Compound & System & Functional & Remark & Result \\
\hline
amorphous indium gallium zinc oxide with an atomic ratio of In:Ga:Zn = 2:2:1 & O atom (bonded to 3 In and 1 Ga; to 2 In and 1 Ga without the defect; 2.52 Å from the defect) at interstitial H (charge -1; as H on metal; nearest metals In at 1.9 Å, In at 2.0 Å, Zn at 2.5 Å, Ga at 2.7 Å and Zn at 3.1 Å) & DFT-r2SCAN & such values missed their lab check; a learned potential made the glass; usually not the lowest form at this charge; includes a lasting rearrangement of the glass & ¹⁷O quadrupolar coupling constant C_Q 3.79 MHz; asymmetry parameter η of the electric field gradient tensor 0.61 \\
amorphous InGaZnO$_{4}$ & O atom (neighbours Ga at 1.92 Å (which has 4 O), Zn at 1.97 Å (4 O), In at 2.13 Å (5 O), Zn at 2.25 Å (5 O); 2.48 Å from the defect) at an O vacancy (charge 0; the missing O was bonded to 3 In and 1 Ga; nearest metals Ga at 1.8 Å, In at 2.0 Å, In at 2.3 Å, In at 2.6 Å and Ga at 3.6 Å) & DFT-r2SCAN & such values missed their lab check; a learned potential made the glass; it may ionize in a larger cell & ¹⁷O quadrupolar coupling constant C_Q 2.17 MHz; asymmetry parameter η of the electric field gradient tensor 0.50 \\
amorphous In$_{2}$O$_{3}$ & O atom (bonded to 4 In at 2.12 to 2.52 Å), defect-free, quenched sample 4 & LAK on r2SCAN geometries & such values missed their lab check; a learned potential made the glass & ¹⁷O quadrupolar coupling constant C_Q -3.40 MHz \\
amorphous indium gallium zinc oxide with an atomic ratio of In:Ga:Zn = 3:1:1 & O atom (bonded to 2 In and 2 Zn; 3.07 Å from the defect) at an O vacancy holding one H (charge +1; as H on metal; the missing O was bonded to 2 In, 1 Ga and 1 Zn; nearest metals Ga at 1.9 Å, In at 2.4 Å, In at 2.5 Å, Zn at 2.6 Å and In at 3.4 Å) & LAK on r2SCAN geometries & such values missed their lab check; a learned potential made the glass & ¹⁷O quadrupolar coupling constant C_Q -2.45 MHz \\
amorphous indium gallium zinc oxide with an atomic ratio of In:Ga:Zn = 3:1:2 & O atom (bonded to 1 In, 1 Ga and 1 Zn; 3.12 Å from the defect) at interstitial H (charge -1; as a hydroxyl; nearest metals In at 2.6 Å, In at 2.6 Å, Ga at 2.7 Å, Zn at 2.8 Å and In at 3.1 Å) & DFT-r2SCAN & such values missed their lab check; a learned potential made the glass; it may ionize in a larger cell; metals trap two of the electrons, and in HSE06 such forms are almost never as stable as charge +1 & ¹⁷O quadrupolar coupling constant C_Q 4.67 MHz; asymmetry parameter η of the electric field gradient tensor 0.53 \\
amorphous indium gallium zinc oxide with an atomic ratio of In:Ga:Zn = 3:2:1 & O atom (bonded to 2 In, 1 Ga and 1 Zn; 2.86 Å from the defect) at an O vacancy holding one H (charge +1; as H on metal; the missing O was bonded to 2 In and 1 Zn; nearest metals In at 1.9 Å, Zn at 2.3 Å, In at 2.6 Å, Ga at 2.9 Å and Ga at 3.3 Å) & HSE06 on r2SCAN geometries & such values missed their lab check; a learned potential made the glass; includes a lasting rearrangement of the glass & ¹⁷O quadrupolar coupling constant C_Q 1.80 MHz \\
amorphous indium gallium zinc oxide with an atomic ratio of In:Ga:Zn = 2:3:1 & O atom (bonded to 1 In, 1 Ga and 2 Zn; 3.06 Å from the defect) at an O vacancy (charge 0; the missing O was bonded to 1 In and 3 Ga; nearest metals In at 1.8 Å, Ga at 2.0 Å, Ga at 2.3 Å, Ga at 2.3 Å and Zn at 3.5 Å) & LAK on r2SCAN geometries & such values missed their lab check; a learned potential made the glass & ¹⁷O quadrupolar coupling constant C_Q -2.87 MHz \\
amorphous indium gallium zinc oxide with an atomic ratio of In:Ga:Zn = 1:3:6 & O atom (bonded to 1 In and 3 Zn at 1.92 to 2.13 Å), defect-free, quenched sample 4 & HSE06 on r2SCAN geometries & such values missed their lab check; a learned potential made the glass & ¹⁷O quadrupolar coupling constant C_Q -3.41 MHz \\
amorphous indium gallium zinc oxide with an atomic ratio of In:Ga:Zn = 1:1:2 & O atom (bonded to 2 Ga and 1 Zn; 3.74 Å from the defect) at interstitial H (charge -1; as H on metal; nearest metals Ga at 1.7 Å, In at 1.9 Å, Zn at 2.7 Å, In at 3.1 Å and Zn at 3.2 Å) & LAK on r2SCAN geometries & such values missed their lab check; a learned potential made the glass; usually not the lowest form at this charge & ¹⁷O quadrupolar coupling constant C_Q -4.47 MHz \\
amorphous indium gallium zinc oxide with an atomic ratio of In:Ga:Zn = 4:1:1 & O atom (bonded to 3 In and 1 Zn; 2.50 Å from the defect) at an O vacancy (charge 0; the missing O was bonded to 3 In and 1 Zn; nearest metals Zn at 1.9 Å, In at 2.0 Å, In at 2.1 Å, In at 2.3 Å and In at 3.7 Å) & DFT-r2SCAN & such values missed their lab check; a learned potential made the glass; it may ionize in a larger cell & ¹⁷O quadrupolar coupling constant C_Q 4.60 MHz; asymmetry parameter η of the electric field gradient tensor 0.50 \\
a-In-Zn-O (cation ratio In:Zn = 1:5) & O atom (bonded to 4 Zn at 1.91 to 2.05 Å), defect-free, quenched sample 2 & HSE06 on r2SCAN geometries & such values missed their lab check; a learned potential made the glass; the sign means little, as η is near 1 & ¹⁷O quadrupolar coupling constant C_Q 2.04 MHz \\
amorphous indium gallium zinc oxide with an atomic ratio of In:Ga:Zn = 1:3:2 & O atom (neighbours Ga at 1.92 Å (which has 4 O), Ga at 1.94 Å (4 O), Zn at 2.00 Å (4 O), In at 2.27 Å (5 O); 2.62 Å from the defect) at an O vacancy holding one H (charge +1; as H on metal; the missing O was bonded to 2 In, 1 Ga and 1 Zn; nearest metals Ga at 1.7 Å, In at 2.1 Å, In at 2.6 Å, Zn at 2.6 Å and Ga at 3.7 Å) & HSE06 on r2SCAN geometries & such values missed their lab check; a learned potential made the glass & ¹⁷O quadrupolar coupling constant C_Q -1.64 MHz; asymmetry parameter η of the electric field gradient tensor 0.59 \\
amorphous In-Ga-Zn oxide (In:Ga:Zn = 1:2:1) & O atom (bonded to 3 Ga; 2.72 Å from the defect) at an O vacancy (charge 0; the missing O was bonded to 3 Ga; nearest metals Ga at 1.6 Å, Ga at 1.8 Å, Ga at 2.4 Å, Zn at 2.7 Å and Ga at 3.5 Å) & HSE06 on r2SCAN geometries & such values missed their lab check; a learned potential made the glass & ¹⁷O quadrupolar coupling constant C_Q 5.63 MHz \\
amorphous indium gallium zinc oxide with an atomic ratio of In:Ga:Zn = 4:2:3 & O atom (bonded to 1 In, 1 Ga and 2 Zn; 2.63 Å from the defect) at interstitial H (charge +1; as a hydroxyl; nearest metals Ga at 2.5 Å, In at 2.5 Å, In at 2.6 Å, Ga at 2.7 Å and In at 2.8 Å) & DFT-r2SCAN & such values missed their lab check; a learned potential made the glass & ¹⁷O quadrupolar coupling constant C_Q 1.48 MHz; asymmetry parameter η of the electric field gradient tensor 0.63 \\
amorphous indium gallium zinc oxide with an atomic ratio of In:Ga:Zn = 1:1:4 & O atom (bonded to 1 Ga and 3 Zn; 3.18 Å from the defect) at an O vacancy (charge 0; the missing O was bonded to 1 In and 3 Zn; nearest metals Zn at 1.5 Å, Zn at 1.7 Å, Zn at 1.8 Å, In at 2.3 Å and Zn at 3.3 Å) & LAK on r2SCAN geometries & such values missed their lab check; a learned potential made the glass & ¹⁷O quadrupolar coupling constant C_Q 2.39 MHz \\
a-In-Ga-O (cation ratio In:Ga = 1:2) & O atom (bonded to 1 In and 2 Ga; 2.89 Å from the defect) at an O vacancy holding one H (charge -1; as H on metal; the missing O was bonded to 2 In and 2 Ga; nearest metals Ga at 1.9 Å, Ga at 2.4 Å, In at 2.5 Å, In at 2.6 Å and In at 2.7 Å) & HSE06 on r2SCAN geometries & such values missed their lab check; a learned potential made the glass; metals trap two of the electrons, and in HSE06 such forms are almost never as stable as charge +1 & ¹⁷O quadrupolar coupling constant C_Q 5.91 MHz \\